With LDA, we obtain for the antipolar Pbca phase of HfO$_{2}$ with 3.12% of anion sites occupied by C and 3.12% of O sites left vacant for charge compensation (variable-cell relaxation to zero stress, Hf$_{32}$C$_{2}$O$_{60}$ supercell) (remark: not checked against measurements) an energy relative to the polar orthorhombic Pca2_1 phase of -29.4 meV per formula unit.
With HSE06 on r²SCAN+rVV10 geometries, we obtain for Hf$_{0.5}$Zr$_{0.5}$O$_{2}$ in the antipolar Pbca structure, dual-substituted on the cation sublattice with 3.12% La and 3.12% P (σ = 0, single SQS configuration, Hf$_{15}$Zr$_{15}$LaPO$_{64}$) (remark: not checked against measurements) an energy relative to the polar orthorhombic Pca2_1 phase of 10.3 meV per formula unit.
With HSE06 on r²SCAN+rVV10 geometries, we obtain for non-polar orthorhombic (Pbcn) HfO2 with Sr on 6.25% of the cation sites and compensating vacancies on 3.12% of the O sites, with the dopants filling adjacent cation planes in turn, normal to the polar phase's c axis (variable-cell relaxation to zero stress, Hf$_{30}$Sr$_{2}$O$_{62}$ supercell) (remark: not checked against measurements) an energy relative to the polar orthorhombic Pca2_1 phase of 29.1 meV per formula unit.
With HSE06 on r²SCAN+rVV10 geometries, we obtain for tetragonal (P42/nmc) ZrO2 with Y on 6.25% of the cation sites and H on 3.12% of the anion sites (stress-free, one quasi-random Zr30Y2O62H2 cell) (remark: the same calculation in r2SCAN+rVV10 missed its lab check) an energy relative to the polar orthorhombic Pca2_1 phase of 23.9 meV per formula unit.
With r2SCAN, we obtain for P21/c ZrO$_{2}$ with 18.8% of the cations replaced by Ho, charge-balanced by O vacancies at 4.69% site concentration (σ = 0, single SQS configuration, Zr$_{26}$Ho$_{6}$O$_{61}$) (remark: not checked against measurements; the polar phase is strongly distorted; a more distorted form of the stress-free polar phase is lower) an energy relative to the polar orthorhombic Pca2_1 phase of -24.5 meV per formula unit.
Calculations on (Al, Mo)-codoped t-Hf$_{0.5}$Zr$_{0.5}$O$_{2}$ (P42/nmc) with dopants on 12.5% and 6.25% of cation sites, respectively (σ = 0, single SQS configuration, Hf$_{13}$Zr$_{13}$Al$_{4}$Mo$_{2}$O$_{64}$) with LDA (remark: the same calculation in r2SCAN+rVV10 missed its lab check; the tetragonal cell is distorted, and is tetragonal only on average) yield an energy relative to the polar orthorhombic Pca2_1 phase of -49.6 meV per formula unit.
Calculations on Al/H co-doped ZrO$_{2}$ (antipolar o-phase, Pbca, 3.12% Al on cation sites, 1.56% H on anion sites) (σ = 0, single SQS configuration, Zr$_{31}$AlO$_{63}$H) with r²SCAN+rVV10 (remark: not checked against measurements) yield an energy relative to the polar orthorhombic Pca2_1 phase of -5.5 meV per formula unit.
Calculations on ZrO$_{2}$ in the antipolar Pbca structure, dual-substituted on the cation sublattice with 6.25% Ca and 6.25% Mo (σ = 0, single SQS configuration, Zr$_{28}$Ca$_{2}$Mo$_{2}$O$_{64}$) with r2SCAN (remark: not checked against measurements) yield an energy relative to the polar orthorhombic Pca2_1 phase of -5.0 meV per formula unit.
Calculations on Hf$_{0.5}$Zr$_{0.5}$O$_{2}$:Si,Ce (3.12 and 3.12 cat%, respectively) in the monoclinic P21/c phase (σ = 0, single SQS configuration, Hf$_{15}$Zr$_{15}$SiCeO$_{64}$) with HSE06 on r²SCAN+rVV10 geometries (remark: not checked against measurements) yield an energy relative to the polar orthorhombic Pca2_1 phase of -61.8 meV per formula unit.
With r²SCAN+rVV10, we obtain for (La, Y)-codoped HfO$_{2}$ in the antipolar Pbca structure (3.12% and 3.12% cation substitution, respectively, with compensating vacancies at 1.56% of O sites) (σ = 0, single SQS configuration, Hf$_{30}$LaYO$_{63}$) (remark: not checked against measurements) an energy relative to the polar orthorhombic Pca2_1 phase of -17.7 meV per formula unit.
With r²SCAN+rVV10, we obtain for (Sc, P)-codoped t-Hf$_{0.5}$Zr$_{0.5}$O$_{2}$ (P42/nmc) with dopants on 6.25% and 6.25% of cation sites, respectively (σ = 0, single SQS configuration, Hf$_{14}$Zr$_{14}$Sc$_{2}$P$_{2}$O$_{64}$) (remark: this method missed its lab check; the tetragonal cell is distorted, and is tetragonal only on average) an energy relative to the polar orthorhombic Pca2_1 phase of -89.4 meV per formula unit.
Calculations on vacancy-compensated P42/nmc HfO$_{2}$ with 12.5 cation% Y and 3.12% of the O sites empty (dopants filling adjacent cation layers in sequence, layer normal along c of the polar phase) (variable-cell relaxation to zero stress, Hf$_{28}$Y$_{4}$O$_{62}$ supercell) with PBEsol (remark: the same calculation in r2SCAN+rVV10 missed its lab check; a more distorted form of the stress-free polar phase is lower; the tetragonal cell is distorted, and is tetragonal only on average) yield an energy relative to the polar orthorhombic Pca2_1 phase of -26.9 meV per formula unit.